Calculated properties

| Formula | System | Theory | Remark | d_O-H (new bond, product) [Å] |
|---|---|---|---|---|
| amorphous SiO₂ with an OH coverage of 4.1 nm⁻² | etch step (*O)SiF3 + HF(g) + HF(g) → *OH + HF(g) + SiF4(g) (HF breaking the last Si-O back bond, with a second HF as the proton's relay; once the site has reacted with 2 HF), initial bond lengths at one Si site: Si–F 1.56, 1.57, 1.57 Å, Si–O 1.60 Å, cell area 1.45 nm² | r2SCAN+rVV10 | one patch of a glass that a learned potential made; one site of one small amorphous model; the surface is metastable, as it has a lower form | 0.97 |